First-principles data

Calculations on intermetallic YCuZn in #12 with LDA (remark: doubtful: it includes the strain energy of another functional's geometry) yield a formation energy of -0.3 eV per atom.

With r2SCAN+D3(BJ), we obtain for MgZn4S4Se in R3m (remark: doubtful: it includes the strain energy of another functional's geometry) a formation energy of -1.1 eV per atom.

With HSE06, we obtain for intermetallic BaSr3Pd in #107 a formation energy of -0.3 eV per atom.

With WC, we obtain for ilmenite-type CdSnO3 (remark: doubtful: it includes the strain energy of another functional's geometry) a formation energy of -1.6 eV per atom.

With r2SCAN+SOC, we obtain for intermetallic YZrBi in #139 a formation energy of -0.7 eV per atom.

With PBEsol, we obtain for SrH2PbO2Cl2 in #8 a formation energy of -1.7 eV per atom.

With HSE06, we obtain for intermetallic Ti3Cu2 in #139 a formation energy of 0.0 eV per atom.

Calculations on K2TlGaSe6 (potassium thallium gallium selenide) in #8 with PET-OMAD-S (machine-learned potential) yield a formation energy of -0.5 eV per atom.